According to r²SCAN, an isolated Cu impurity in Pt5InP (P4/mmm) (remark: it replaces In) has a solution energy at the solubility limit of -0.11 eV and a misfit volume ΔV of -6.5 Å³ per solute atom.

According to r²SCAN, an isolated As impurity in rock-salt ErP (remark: it replaces P) has a solution energy at the solubility limit of 0.04 eV and a misfit volume ΔV of 3.3 Å³ per solute atom.

According to r2SCAN+rVV10, an isolated Ru impurity in In4Sb3As (P-43m) (remark: it replaces In) has a solution energy at the solubility limit of 2.37 eV, a misfit volume ΔV of -19.6 Å³ per solute atom and an impurity magnetic moment of 0.3 Bohr magnetons.

According to r²SCAN, an isolated As impurity in CoNi3Si4 (P21/m) (remark: it replaces Si) has a solution energy at the solubility limit of 0.46 eV and a misfit volume ΔV of 3.5 Å³ per solute atom.

According to r²SCAN, a dilute Si solute in BaAg2Sn2 (I4/mmm) (remark: it replaces Sn) has a solution energy at the solubility limit of 0.13 eV and a misfit volume ΔV of -13.8 Å³ per solute atom.

At the r²SCAN level, an isolated Si impurity in B2 FeRh (Pm-3m) (remark: it replaces Fe) shows a solution energy at the solubility limit of 0.16 eV and a misfit volume ΔV of -2.6 Å³ per solute atom.

At the r²SCAN level, an isolated Ni impurity in Nb3VS6 (P6322) (remark: it replaces V) shows a solution energy at the solubility limit of -0.09 eV, a misfit volume ΔV of -1.6 Å³ per solute atom and an impurity magnetic moment of 1.3 Bohr magnetons.

According to r²SCAN, an isolated Ru impurity in δ-NbN (remark: it replaces Nb) has a solution energy at the solubility limit of 2.83 eV and a misfit volume ΔV of -1.3 Å³ per solute atom.